| Compound | Space group | Theory | Result |
|---|---|---|---|
| SrSn(PO4)2 | C2/c | the study of doping limits (r2SCAN, against HSE06's band edges) | n-type Fermi-level limit below E_C 0.93 eV |
| CdIn4P4S | R3m, rhombohedral | the study of doping limits (r2SCAN, against HSE06's band edges) | n-type Fermi-level limit below E_C -0.204 eV; p-type doping limit relative to the valence band maximum 0.38 eV |
| Sr2MgP2 | Cmc21, orthorhombic | the study of doping limits (r2SCAN+rVV10, against HSE06's band edges) | n-type Fermi-level limit below E_C -0.24 eV; p-type doping limit relative to the valence band maximum 0.12 eV; higher of the two doping limits, each measured into the gap from its band edge 0.12 eV |
| Ga4GeSb2Te | I-42m, tetragonal | the study of doping limits (r2SCAN, against HSE06's band edges) | n-type Fermi-level limit below E_C 0.45 eV; p-type doping limit relative to the valence band maximum -0.05 eV |
| stannite Cu2CdSiTe4 | - | the study of doping limits (r2SCAN+rVV10, against HSE06's band edges) | n-type Fermi-level limit below E_C 0.77 eV; p-type doping limit relative to the valence band maximum -0.08 eV |
| hexagonal Ga2S3 | - | the study of doping limits (r2SCAN, against HSE06's band edges) | n-type Fermi-level limit below E_C 0.20 eV; p-type doping limit relative to the valence band maximum 0.26 eV; higher of the two doping limits, each measured into the gap from its band edge 0.26 eV |
| Tl3LaO6 | P21/m, monoclinic | the study of doping limits (r2SCAN, against HSE06's band edges) | n-type Fermi-level limit below E_C -1.23 eV; p-type doping limit relative to the valence band maximum 1.55 eV |
| CuGeAsS | R3m, rhombohedral | the study of doping limits (r2SCAN, against HSE06's band edges) | n-type Fermi-level limit below E_C -0.48 eV; p-type doping limit relative to the valence band maximum -0.77 eV |
| Sr3Ga2As4 | C2/c, monoclinic | the study of doping limits (r2SCAN, against HSE06's band edges) | n-type Fermi-level limit below E_C 0.12 eV; p-type doping limit relative to the valence band maximum -0.51 eV |
| β-Mg2P2O7 | C2/m | the study of doping limits (r2SCAN, against HSE06's band edges) | n-type Fermi-level limit below E_C 2.34 eV; p-type doping limit relative to the valence band maximum 1.17 eV |
| BeCdSi2P4 | I-4, tetragonal | the study of doping limits (r2SCAN, against HSE06's band edges) | n-type Fermi-level limit below E_C 0.13 eV; p-type doping limit relative to the valence band maximum 0.35 eV |
| Cu2SiS3 | Cmc21 | the study of doping limits (r2SCAN, against HSE06's band edges) | n-type Fermi-level limit below E_C 1.14 eV; p-type doping limit relative to the valence band maximum -0.44 eV; higher of the two doping limits, each measured into the gap from its band edge 1.14 eV |
| Sb2TeSe2 | R-3m, rhombohedral | the study of doping limits (r2SCAN+rVV10, against HSE06's band edges) | n-type Fermi-level limit below E_C 0.37 eV; p-type doping limit relative to the valence band maximum -0.16 eV |